First-principles data

At the HISS level, Sc2AuIn [P4/mmm] (remark: doubtful) shows a mean Fermi velocity of 6.890 10⁵ m/s.
At the rSCAN level, Sr2AgCu [R3m] (remark: doubtful) shows a mean Fermi velocity of 4.830 10⁵ m/s.
At the LAK level, β-zirconium monosilicide (remark: doubtful) shows a mean Fermi velocity of 5.061 10⁵ m/s.
According to r²SCAN, AuInAg2 [P4mm] (remark: doubtful) has a mean Fermi velocity of 11.16 10⁵ m/s.
According to HSE, Sc3Zr [Pm-3m] (remark: doubtful) has a mean Fermi velocity of 2.127 10⁵ m/s.
At the LDA+SOC level, gallium (Ga) [Cmcm] (at 12 GPa) (remark: doubtful) shows a mean Fermi velocity of 15.49 10⁵ m/s.
According to SOGGA, HfPd [P4/nmm] (remark: doubtful) has a mean Fermi velocity of 2.784 10⁵ m/s.
According to AM05, titanium (Ti) [P6/mmm] (+1.2% uniaxial strain along [1-100]) has a mean Fermi velocity of 2.151 10⁵ m/s.
According to GGA-PBEsol, Nb2CuSn [P4/mmm] (remark: doubtful) has a mean Fermi velocity of 5.098 10⁵ m/s.
At the WC level, AgNi2Ga [P4/mmm] (remark: doubtful) shows a mean Fermi velocity of 3.419 10⁵ m/s.
According to GGA-PBEsol, Sr2NiCu [R3m] (on the lattice of Sr2AuCu) (remark: doubtful) has a mean Fermi velocity of 3.645 10⁵ m/s, a Drude plasma energy (along c) of 3.399 eV and a resistivity times mean free path, ρλ (along c) of 22.38 10⁻¹⁶ Ω m².
At the r²SCAN level, CaZn2Sn [Fm-3m] (remark: doubtful) shows a mean Fermi velocity of 7.034 10⁵ m/s.
According to optB88-vdW, AgAuIn2 [Amm2] (remark: doubtful) has a mean Fermi velocity of 10.91 10⁵ m/s.
According to LAK, Ni2AuIn [P4/mmm] (on the lattice of Pd2AuIn) (remark: doubtful) has a mean Fermi velocity of 3.776 10⁵ m/s.
At the r²SCAN level, In2SbS [P4/mmm] (remark: doubtful) shows a mean Fermi velocity of 9.487 10⁵ m/s.
According to HSE12s, ZrPb [Cmcm] (remark: doubtful) has a mean Fermi velocity of 3.654 10⁵ m/s.
At the revTPSS level, VAg [P4/nmm] (on the lattice of TiAg) (remark: doubtful) shows a mean Fermi velocity of 2.996 10⁵ m/s.
According to SCAN, Nb3Zn [Pm-3m] (remark: doubtful) has a mean Fermi velocity of 3.360 10⁵ m/s.
At the GGA-PBEsol level, CuZn2Si [Pmm2] (on the lattice of CuZn2Al) (remark: doubtful) shows a mean Fermi velocity of 8.522 10⁵ m/s.
At the TPSS level, SrLaIr [P3m1] (remark: doubtful) shows a mean Fermi velocity of 3.306 10⁵ m/s.
According to r²SCAN, Sc2InS [R3m] (remark: doubtful) has a mean Fermi velocity of 3.727 10⁵ m/s.
At the DFT-LDA level, AlYGaSn [Pmmm] shows a mean Fermi velocity of 6.879 10⁵ m/s.
According to GGA-PBEsol, ScLaYAg [P4mm] (remark: doubtful) has a mean Fermi velocity of 2.546 10⁵ m/s.
At the r2SCAN+SOC level, Zn2PtAg [P4/mmm] (remark: doubtful) shows a mean Fermi velocity of 9.859 10⁵ m/s.
At the MS2 level, AuIn [I41/amd] (remark: doubtful) shows a mean Fermi velocity of 10.13 10⁵ m/s.
According to rSCAN, ordered Hf0.5Ti0.5Ru [Fm-3m] (+2.4% biaxial strain in the (001) plane, other dimensions held) (remark: doubtful) has a mean Fermi velocity of 4.612 10⁵ m/s.
According to WC, Mg2ScAu [P4mm] (remark: doubtful) has a mean Fermi velocity of 5.232 10⁵ m/s.
At the BLYP level, RhPtZnSn [Pmmm] (remark: doubtful) shows a mean Fermi velocity of 6.689 10⁵ m/s.
According to r²SCAN, MgAu2Ga [P4/mmm] (remark: doubtful) has a mean Fermi velocity of 12.42 10⁵ m/s.
At the WC level, alpha-tantalum hemicarbide [P-3m1] (+2.4% shear strain between [11-20] and [1-100]) (remark: doubtful) shows a mean Fermi velocity of 4.010 10⁵ m/s.
At the GGA-PBEsol level, LaScS2 [R3m] (on the lattice of LaYS2) (remark: doubtful) shows a mean Fermi velocity of 3.202 10⁵ m/s.
At the HSE level, LaRu [Pm-3m] (remark: doubtful) shows a mean Fermi velocity of 8.509 10⁵ m/s.